Calculated properties

crystal & space group & case & method & remark & result \\
\hline
Zr$_{3}$PtPdNiAl$_{3}$ & P-62m, #189 & - & MACE-MPA-0 (machine-learned potential) & - & volume 17.3 Å³ per atom \\
CuNi$_{2}$In$_{2}$ & P-3m1, #164 & - & MACE-MPA-0 (machine-learned potential) & - & lowest optical phonon at the zone centre (negative if imaginary) 89.04 cm⁻¹ \\
Co$_{2}$Ni$_{2}$AgAl$_{5}$ & P2/m, #10 & - & r2SCAN meta-GGA & - & density of states within about 0.2 eV of the Fermi level 0.467 states/eV per atom \\
SrGa$_{2}$As$_{2}$ & P6$_{3}$/mmc, #194 & - & optB88-vdW & without LO-TO splitting & top optical phonon 272 cm⁻¹ \\
Ga3B5N5P3 & P3m1 & - & DFT-LDA & - & density of states within about 0.4 eV of the Fermi level 0.279 states/eV per atom \\
Ca$_{2}$Ti$_{2}$SnO$_{8}$ & C2/m, #12 & - & DFT (PBEsol) & - & hole mass (harmonic mean over directions) 2.433 m_e; shear modulus (Hill average) 43.32 GPa; Young's modulus (Hill average) 116.9 GPa; Poisson's ratio (Hill average) 0.349; longitudinal speed of sound in a polycrystal 6.646 km/s \\
PtFe4Ni3 & C2 & +1.5% uniaxial strain along [100] & HSE06 hybrid DFT & - & net moment 1.87 μB per atom \\
orthorhombic mercury(II) oxide & - & under uniaxial strain of +0.75% in the [100] direction & PBEsol+D3(BJ) & doubtful: it relaxed to a cell whose proportions differ from the given one's by over 8% & lowest optical phonon at the zone centre (negative if imaginary) 42.23 cm⁻¹ \\
VSn$_{4}$Te$_{10}$ & P-3m1, #164 & - & rVV10 & - & density of states within about 0.4 eV of the Fermi level 0.777 states/eV per atom; spin polarisation near the Fermi level 21.38 %; largest spin moment on one atom 1.983 μB \\
Ge$_{3}$Si$_{2}$C & P3m1, #156 & under uniaxial strain of -3% in the [0001] direction & HSE06 hybrid DFT & - & computed band gap 0.00 eV \\
BaSrGeS$_{4}$ & P2$_{1}$/m, #11 & under uniaxial strain of -1.6% in the [100] direction & r2SCAN meta-GGA & - & hole mass (harmonic mean over directions) 0.732 m_e; energy relative to the unstrained cell 0.903 meV/atom; uniaxial stress, positive in tension -0.609 GPa \\
TiV2AlC2 & P63/mmc & - & MACE-MPA-0 (machine-learned potential) & - & elastic constant C44 147.0 GPa; Poisson's ratio (Hill average) 0.237; longitudinal speed of sound in a polycrystal 8.924 km/s; transverse speed of sound in a polycrystal 5.238 km/s; elastic Debye temperature 769.6 K \\